Computed values

1. (103̄)-oriented monoclinic C₁₄H₁₀Li₂O₆ surface (P2₁/c, no. 14), outermost layer H (out of C₂H₂O), subsurface H (out of C₂H₂), C (out of C₂H₂O₄), a half-occupied layer of C₂H₂, C, O (out of C₂H₂O), LiC, C₂H₂ (out of C₂H₂O), C₄H₄O₄ (out of C₆H₆O₄), C, C₂HO (out of C₂H₂O) and LiC: r2SCAN+rVV10 change in distance of the outermost H atoms from the slab midplane on relaxation 0.13 angstrom
2. (101̄)-oriented monoclinic DyP₅ surface (P2₁/m, no. 11), outermost layer P, subsurface DyP₂: DFT (r2SCAN) change in distance of the outermost P atoms from the slab midplane on relaxation 0.23 angstrom
3. (101̄0)-oriented hexagonal TiPtAl surface (P6₃/mmc, no. 194), outermost layer PtAl, subsurface 2 Ti: DFT (r2SCAN) change in distance of the outermost Pt atoms from the slab midplane on relaxation -0.14 angstrom, change in distance of the outermost Al atoms from the slab midplane on relaxation 0.05 angstrom
4. (001)-oriented double perovskite Ca₂MgWO₆ surface, outermost layer a half-occupied layer of Ca₂O₂, subsurface 2 O: DFT (r2SCAN) change in distance of the outermost O atoms from the slab midplane on relaxation 0.04 angstrom, change in distance of the outermost Ca atoms from the slab midplane on relaxation -0.33 angstrom